Computed values

With GGA-PBEsol, we obtain for PtPdNi2Ge4 (space group Pm) (-3.6% uniaxial strain along [010], other dimensions held) a density of states N(E) averaged over approximately E_F ± 0.2 eV of 0.316 states/eV per atom and an axial stress under uniaxial loading (tensile positive) of -7.719 GPa.